Simulation summary

Within RPBE//rev-vdW-DF2, CNH adsorbed on Si-terminated MnP-type RhSi(011) (axes b < a < c) (remark: the same calculation in rev-vdW-DF2 missed its lab check) is found to have a formation energy w.r.t. CH4(g) + NH3(g) + H2(g) of 2.83 eV.

oxygen interstitial (O_i) in a-In-Ga-Zn-O with In:Ga:Zn = 1:4:1 (at a site where it rests at charge 0 as a peroxide ion, with O bonded to Zn at 1.96 Å, Ga at 2.08 Å, and O bonded to Ga at 1.88 Å, Zn at 2.08 Å, Fermi level at the conduction band minimum, against ½O2) was studied in HISS (remark: a learned potential made the glass; not checked against measurements, and a related check on crystals missed; a single hole may be bound too weakly; one site in one model), where its energy of formation for charge state -1 equals -0.19 eV.

Within rev-vdW-DF2, the CH3C(C)CH3/Ru(10-11) adsorption system (remark: this method missed its lab check) is found to have a reaction energy of formation from gaseous CH4 and gaseous H2 of 2.06 eV.

Within RPBE//rev-vdW-DF2, O* on Rh(211) with 7.5 pre-adsorbed O* per nm² (surface cell area 1.07 nm²) (remark: the same calculation in rev-vdW-DF2 missed its lab check on clean surfaces) is found to have a reaction energy of formation from gaseous H2O and gaseous H2 of 1.46 eV and a change in adsorption energy relative to the clean surface (positive = weaker binding) of 1.09 eV.

the CN/Ni(111) adsorption system was studied in rev-vdW-DF2 (remark: this method missed its lab check), where its formation energy w.r.t. CH4(g) + NH3(g) + H2(g) equals 2.12 eV.

Cl-doped amorphous In-Ga-O (one Cl_O, In:Ga = 1:1) (at an O site with original bond lengths of 1.88 and 1.90 Å (Ga–O) and 2.18 Å (In–O), E_F at the CBM, relative to ½Cl2 and ½O2) was studied in DD-PBE0 (remark: a learned potential made the glass; not checked against measurements; one site in one model; may include the glass's own relaxation), where its energy of formation for charge state +1 equals 2.80 eV and its energy of formation for charge state -1 equals 3.61 eV.

Within r2SCAN+rVV10//rev-vdW-DF2, the CH2/Ir(211) adsorption system (remark: the same calculation in rev-vdW-DF2 missed its lab check) is found to have a reaction energy of formation from gaseous CH4 and gaseous H2 of 0.05 eV.

Cl occupying the oxygen site in amorphous 2:1:2 In-Ga-Zn oxide (on O site, pre-defect bond distances 2.01 Å to Zn and 2.08/2.19/2.24 Å to In, E_C − E_F = 0, w.r.t. ½Cl2 and ½O2) was studied in DFT-HSE06 (remark: a learned potential made the glass; not checked against measurements; one site in one model; the ion has left its site, so it's more like an interstitial near a neutral vacancy), where its energy of formation for charge state -1 equals 3.11 eV.